Task: estimate the r2SCAN + SOC result for valence-band holes in BaAl2Si2 [No. 63] (remark: The undoped crystal's own electrons and holes change the coefficient by 10 μV/K or more up to 10²¹ per cm³ at 300 K, up to 10²¹ at 600 K and up to 10²¹ at 900 K, and the second set's often at heavier doping and lower temperature too. Those values, of which some even have their sign reversed, hang on the overlap, and on giving electrons and holes the same relaxation time. r2SCAN can close a real gap).
Answer: thermopower at 900 K for a doping level of 1e+18 cm⁻³ -4 μV K⁻¹, thermopower at 900 K for a doping level of 1e+19 cm⁻³ -4 μV K⁻¹ and thermopower at 900 K for a doping level of 1e+21 cm⁻³ 12 μV K⁻¹

Q: What does r2SCAN meta-GGA give for RbCoUS3 [No. 63]?
A: The size of the Co NMR quadrupolar coupling C_Q is 45.6 MHz and the max. NQR freq. (Co) is 9.78 MHz.

Q: What does r2SCAN meta-GGA give for ScTiAl4 [F-43m]?
A: The Curie temperature is 283 K.

Task: estimate the r2SCAN+rVV10 with HSE06 band edges result for PbSe(100)/Ag2GeS3(010) (remark: this method missed its lab check).
Answer: conduction band discontinuity ΔE_c (positive if higher in PbSe) -0.60 eV